Simulation summary

rev-vdW-DF2//r²SCAN+rVV10 run on β-Si3N4(0001) with 6.0 Si-H/nm² and 6.0 NH/nm², reaction Ru(dmbd)(CO)3 → Ru(dmbd)(CO)2* + CO (Ru(dmbd)(CO)3 = tricarbonyl(2,3-dimethylbutadiene)ruthenium), 1.50 nm² cell (remark: r2SCAN+rVV10 missed its lab check on barriers) finished: activation barrier (from the adsorbed state) = 2.36 eV, transition-state energy (relative to the separated reactants) = 1.82 eV
transition-state theory on rev-vdW-DF2//r²SCAN+rVV10 run on OH-terminated amorphous SiO2 (4.1 OH nm⁻²), dicarbonyl(cyclopentadienyl)(ethyl)ruthenium adsorbed on a full inhibitor layer of acetic acid (bound by AcOH + OH* → C2H3O2* + H2O; 3.4 per nm²), less one molecule per cell,, 1.45 nm² cell, gas at 10 Pa (remark: not checked against measurements; one patch of a glass that a learned potential made; the slab has a lower form; with estimated vibrations) finished: log10 of the equilibrium fractional coverage by the intact molecule, ignoring reactions (250 °C) = -8.9
transition-state theory on optB88-vdW//r²SCAN+rVV10 run on clean Ru(0001) surface, reaction HfCp(NMe2)3 → C11H22HfN3* + H* (by C-H scission; HfCp(NMe2)3 = (cyclopentadienyl)tris(dimethylamido)hafnium) at a full inhibitor layer of butyl(dimethylamino)dimethylsilane (bound by SiMe2(nBu)(NMe2) → SiC8H20N* + ½ H2; 1.9 per nm²), 1.57 nm² cell, gas at 10 Pa (remark: not checked against measurements; a product has no bond to the surface, and might desorb; the inhibitors move aside, over an unknown barrier; with estimated vibrations) finished: log10 of the reverse rate constant in s⁻¹ (250 °C) = 7.2
transition-state theory on r²SCAN+rVV10 run on pristine (100) surface of TiN, MoCl5 adsorbed on a full inhibitor layer of acetone (bound by acetone → C3H5O* + ½ H2; 3.4 per nm²), less one molecule per cell,, 1.78 nm² cell, gas at 10 Pa (remark: not checked against measurements; with estimated vibrations) finished: log10 of the equilibrium fractional coverage by the intact molecule, ignoring reactions (400 °C) = 0.0
HSE06-D3(BJ)//r²SCAN+rVV10 run on amorphous Al2O3 with 7.2 OH per nm², reaction MoF6 → MoF5* + F* at a full inhibitor layer of (dimethylamino)trimethylsilane (bound by SiMe3(NMe2) + H* → SiC3H9* + C2H7N; 2.7 per nm²), 1.11 nm² cell (remark: not checked against measurements; one patch of a glass that a learned potential made; the slab has a lower form) finished: shift of the transition-state energy by the inhibitor (inhibited less uninhibited surface, each at its best site) = 2.81 eV
r²SCAN+rVV10 run on bare RuO2(110), HfCl4 adsorbed, 1.18 nm² cell (remark: r2SCAN+rVV10's magnetism here may be an artefact) finished: shortest distance from the molecule's Hf to the surface's O = 2.07 Å, shortest distance from the molecule's Cl to the surface's Ru = 2.38 Å, elongation of the molecule's most stretched Hf-Cl bond on adsorption = 19 %, net Bader charge of the adsorbed molecule = 0.20 e
transition-state theory on HSE06-D3(BJ)//r²SCAN+rVV10 run on amorphous Si2N2O slab bearing NH2 (1.7 nm⁻²), OH (3.4 nm⁻²) and NH (3.4 nm⁻²), reaction N-H* + Hf(OtBu)4 → N-Hf(OtBu)3* + tBuOH (Hf(OtBu)4 = tetrakis(tert-butoxo)hafnium), 1.18 nm² cell, gas at 10 Pa (remark: r2SCAN+rVV10 missed its lab check on sticking probabilities; a lower, reacted state exists; crowded by its periodic images; its edge-sharing tetrahedra may be unusually reactive; one patch of a glass that a learned potential made; the slab has a lower form; with estimated vibrations) finished: log10 of the rate constant of the reaction from the adsorbed state in s⁻¹ (250 °C) = 6.9
r²SCAN+rVV10 run on W(110), with half a layer of O in threefold hollows (2×1), reaction Mo(CO)6 → Mo(CO)5* + CO*, 1.13 nm² cell (remark: not checked against measurements) finished: reaction energy (from the separated reactants to the adsorbed products, with the surface annealed) = -1.41 eV
HSE06-D3(BJ)//r²SCAN+rVV10 run on a-WO3 with 4.1 OH/nm² (W native oxide model), reaction [C4H9O3P]H* + Hf(NMe2)4 → [C4H9O3P]Hf(NMe2)3* + HNMe2 (Hf(NMe2)4 = tetrakis(dimethylamido)hafnium) at a full inhibitor layer of butylphosphonic acid (bound by BuPO3H2 + OH* → PC4H10O3* + H2O; 1.4 per nm²), 1.46 nm² cell (remark: not checked against measurements; its electronic state is in doubt; may be too low, as electrons probably enter the slab's coarsely sampled conduction band; one patch of a glass that a learned potential made) finished: reaction energy (from the separated reactants to the adsorbed products) = -2.11 eV, reaction energy (from the separated reactants to the separated products) = -1.26 eV
rev-vdW-DF2//r²SCAN+rVV10 run on w-CoO(0001) with a bridging OH density of 5.7 × 10¹⁴ cm⁻² (Co native oxide model), reaction [C4H9O3P]H* + Ru(EtCp)2 → [C4H9O3P]Ru(EtCp)* + EtCpH (Ru(EtCp)2 = bis(ethylcyclopentadienyl)ruthenium) at a full inhibitor layer of butylphosphonic acid (bound by BuPO3H2 → PC4H10O3* + H*; 2.8 per nm²), 1.40 nm² cell (remark: not checked against measurements; an unconfirmed saddle; this method nearly closes the oxide's gap) finished: transition-state energy (relative to the separated reactants) = 1.03 eV, activation barrier (from the adsorbed state) = 1.90 eV
r²SCAN+rVV10 run on OH-terminated amorphous HfO2 (6.7 OH nm⁻²), diethylzinc adsorbed on a full inhibitor layer of butanethiol (bound by BuSH + OH* → C4H9S* + H2O; 3.3 per nm²), less one molecule per cell,, 1.19 nm² cell (remark: one patch of a glass that a learned potential made) finished: shortest distance from the molecule's Zn to the surface's O = 2.32 Å, height of the precursor's Zn above the undisturbed layer's top heavy atom = 0.0 Å, net Bader charge of the adsorbed molecule = -0.02 e
transition-state theory on optB88-vdW//r²SCAN+rVV10 run on rutile SnO2(110) bearing 4.7 on-top (terminal) OH and 4.7 bridging OH per square nanometre, reaction O-H* + HfCl4 → O-HfCl3* + HCl, 1.29 nm² cell, gas at 10 Pa (remark: r2SCAN+rVV10 missed its lab check on sticking probabilities; sensitive to the slab's thickness) finished: log10 of the net rate per site in s⁻¹, ignoring competing reactions (150 °C) = 3.4, log10 of the net rate per site in s⁻¹, ignoring competing reactions (250 °C) = 4.1, log10 of the net rate per site in s⁻¹, ignoring competing reactions (350 °C) = 4.1, log10 of the net rate per site in s⁻¹, ignoring competing reactions (450 °C) = 4.0
optB88-vdW//r²SCAN+rVV10 run on bare NiSi(010), in the setting Pnma, whose b is the shortest axis, reaction [C4H9S]* + Ru(tmm)(CO)3 → [C4H9S]Ru(tmm)(CO)2* + CO (Ru(tmm)(CO)3 = tricarbonyl(trimethylenemethane)ruthenium) at a full inhibitor layer of butanethiol (bound by BuSH → C4H9S* + H*; 4.4 per nm²), less one molecule per cell,, 1.13 nm² cell (remark: not checked against measurements; a spectator ligand has slipped on or left its metal; from a constrained structure, not a true saddle; the products lie above the transition state; the reference layer relaxed to a lower form; the slab has a lower form) finished: transition-state energy (relative to the separated reactants) = 1.93 eV
transition-state theory on optB88-vdW//r²SCAN+rVV10 run on Si0.5Ge0.5(100)-(2×1):H (1 H per dimer atom), reaction Si-H* + Hf(NEtMe)4 → Si-NEtMe* + HfH(NEtMe)3 (Hf(NEtMe)4 = tetrakis(ethylmethylamido)hafnium), 1.22 nm² cell, gas at 10 Pa (remark: r2SCAN+rVV10 missed its lab check on sticking probabilities; a lower path may exist; crowded by its periodic images; one random arrangement of the alloy; with estimated vibrations) finished: log10 of the net rate per site in s⁻¹, ignoring competing reactions (150 °C) = -1.7, log10 of the net rate per site in s⁻¹, ignoring competing reactions (250 °C) = -1.6, log10 of the net rate per site in s⁻¹, ignoring competing reactions (350 °C) = -1.7, log10 of the net rate per site in s⁻¹, ignoring competing reactions (450 °C) = -1.8
transition-state theory on HSE06-D3(BJ)//r²SCAN+rVV10 run on hydroxylated hexagonal La2O3(0001), with 10.0 OH per nm², reaction O-H* + HfCl4 → O-HfCl3* + HCl at a full inhibitor layer of butanethiol (bound by BuSH + OH* → C4H9S* + H2O; 5.8 per nm²), 1.20 nm² cell, gas at 10 Pa (remark: not checked against measurements; a higher saddle may lie on the way; from a constrained structure, not a true saddle; other bonds change too; the slab has a lower form; the surface has many forms, and lower ones may exist; with estimated vibrations) finished: Arrhenius activation energy of the reaction from the adsorbed state (250 °C) = 1.81 eV, log10 of the rate constant of the reaction from the adsorbed state in s⁻¹ (250 °C) = -5.3, log10 of the reaction probability per collision (250 °C) = -18.8
transition-state theory on optB88-vdW//r²SCAN+rVV10 run on clean Mo(110) surface, reaction MoO2Cl2 → MoO2Cl* + Cl* at a full inhibitor layer of benzenethiol (bound by PhSH → C6H5S* + ½ H2; 2.0 per nm²), less one molecule per cell,, 1.54 nm² cell, gas at 10 Pa (remark: not checked against measurements; an upper limit; with estimated vibrations) finished: log10 of the net rate per site in s⁻¹, ignoring competing reactions (250 °C) = 4.2, log10 of the net rate per site in s⁻¹, ignoring competing reactions (400 °C) = 4.2, log10 of the net rate per site in s⁻¹, ignoring competing reactions (550 °C) = 4.1
transition-state theory on r²SCAN+rVV10 run on bare Pt(111), reaction Ru(tmm)(CO)3 → Ru(tmm)(CO)3* (between the inhibitors; Ru(tmm)(CO)3 = tricarbonyl(trimethylenemethane)ruthenium) at a full inhibitor layer of pyridine (bound by pyridine → C5H4N* + ½ H2; 4.2 per nm²), less one molecule per cell,, 1.67 nm² cell, gas at 10 Pa (remark: not checked against measurements; from a constrained structure, not a true saddle; the inhibitors move aside, over an unknown barrier; the top may be a constrained point on the way into the layer; with estimated vibrations) finished: log10 of the prefactor of the reaction from the adsorbed state in s⁻¹ (250 °C) = 12.1, log10 of the rate constant of the reaction from the adsorbed state in s⁻¹ (250 °C) = 6.3
optB88-vdW//r²SCAN+rVV10 run on bare W-terminated (0001) WC, reaction Hf(NMe2)4 → C8H23HfN4* + H* (by C-H scission; Hf(NMe2)4 = tetrakis(dimethylamido)hafnium) at a full inhibitor layer of aniline (bound by aniline → C6H6N* + ½ H2; 3.4 per nm²), less one molecule per cell,, 0.88 nm² cell (remark: not checked against measurements; crowded by its periodic images; the layer has a lower form) finished: activation barrier (from the adsorbed state) = 0.54 eV
transition-state theory on HSE06-D3(BJ)//r²SCAN+rVV10 run on hydroxylated (0001) surface of wurtzite ZnO with 5.6 bridging OH groups per nm², reaction O-H* + HfCp(NMe2)3 → O-Hf(C5H5)(NMe2)2* + HNMe2 (HfCp(NMe2)3 = (cyclopentadienyl)tris(dimethylamido)hafnium), 1.08 nm² cell, gas at 10 Pa (remark: r2SCAN+rVV10 missed its lab check on sticking probabilities; a lower path may exist; a lower, reacted state exists; other bonds change too; the polar slab has an unscreened field) finished: log10 of the reverse rate constant in s⁻¹ (250 °C) = 8.9, log10 of the reaction probability per collision (250 °C) = 0.0
transition-state theory on optB88-vdW//r²SCAN+rVV10 run on bare c-TaN(100) (distorted), MoCl5 adsorbed on a full inhibitor layer of butylphosphonic acid (bound by BuPO3H2 → PC4H10O3* + ½ H2; 5.2 per nm²), 1.54 nm² cell (remark: not checked against measurements; each molecule is taken to wait as the bound ion; its electronic state is in doubt; the adsorbed precursor is ionized, so this holds only at about one per cell; the ideal slab's distortion is peculiar to this cell; with estimated vibrations) finished: Arrhenius activation energy of molecular desorption (400 °C) = 1.85 eV, log10 of the rate constant of molecular desorption in s⁻¹ (250 °C) = -1.1, log10 of the rate constant of molecular desorption in s⁻¹ (400 °C) = 3.0, log10 of the rate constant of molecular desorption in s⁻¹ (550 °C) = 5.5
rev-vdW-DF2//r²SCAN+rVV10 run on Cu2O(100) with 5.6 bridging OH per nm² (a model of copper's native oxide), carrying the product of Ru(cymene)(chd) → C16H21Ru* + H* (by C-H scission, and then H2O leaves to the gas, taking the surface's OH with it), reaction Ru(cymene)(C6H7)* + H2 → RuH(C6H7)(cymene·H)*, 1.43 nm² cell (remark: not checked against measurements; a lower path may exist; the precursor's own reaction is doubtful) finished: activation barrier (from the adsorbed state) = 1.54 eV, transition-state energy (relative to the separated reactants) = 1.44 eV
transition-state theory on r²SCAN+rVV10 run on clean Cu(111) surface, reaction [CH3O3S]* + Ru(tmm)(CO)3 → [CH3O3S]Ru(tmm)(CO)2* + CO (Ru(tmm)(CO)3 = tricarbonyl(trimethylenemethane)ruthenium) at a full inhibitor layer of methanesulfonic acid (bound by MeSO3H → CH3SO3* + ½ H2; 5.4 per nm²), 1.48 nm² cell, gas at 10 Pa (remark: not checked against measurements; an unconfirmed saddle; the reference layer relaxed to a lower form; with estimated vibrations) finished: log10 of the prefactor of the reaction from the adsorbed state in s⁻¹ (250 °C) = 12.6, log10 of the rate constant of the reaction from the adsorbed state in s⁻¹ (250 °C) = -5.8, log10 of the reaction probability per collision (250 °C) = -19.6
transition-state theory on rev-vdW-DF2//r²SCAN+rVV10 run on OH-terminated a-MoO3 (4.1 OH/nm²) as a model for molybdenum native oxide, reaction Hf(MeCp)2Me2 → HfC13H17* + CH3* (Hf(MeCp)2Me2 = dimethylbis(methylcyclopentadienyl)hafnium), 1.46 nm² cell, gas at 10 Pa (remark: this method missed its lab check on sticking probabilities; a higher saddle may lie on the way; a spin crossing wasn't calculated; its electronic state is in doubt; one patch of a glass that a learned potential made; the path was followed in a higher electronic state; with estimated vibrations) finished: log10 of the rate constant of the reaction from the adsorbed state in s⁻¹ (250 °C) = 4.1
transition-state theory on optB88-vdW//r²SCAN+rVV10 run on clean Ir(111) surface, reaction C4H9S* → C4H9* + S* at a full inhibitor layer of butanethiol (bound by BuSH → C4H9S* + ½ H2; 5.7 per nm²), 1.59 nm² cell (remark: r2SCAN+rVV10 missed its lab check on layers' densities and losses; the loss may only thin the layer; the product can fall back, so it assumes a further step that takes 1 s; the products may lie far above their lowest places; with estimated vibrations) finished: log10 of the net rate per site in s⁻¹, ignoring competing reactions (150 °C) = -0.7, log10 of the net rate per site in s⁻¹, ignoring competing reactions (250 °C) = -0.6, log10 of the net rate per site in s⁻¹, ignoring competing reactions (350 °C) = -0.6, log10 of the net rate per site in s⁻¹, ignoring competing reactions (450 °C) = -0.6